We ran PBEsol on double perovskite Ba2MgWO6 (Fm-3m) (+0.8% biaxial strain in the (001) plane) and found that its softest optical mode frequency at q = 0 (negative if unstable) is 111.8 cm^-1, its relative permittivity ε_r (electronic contribution, averaged over directions) is 4.598, its mean long-wavelength refractive index is 2.144 and its n_e − n_o is -0.003.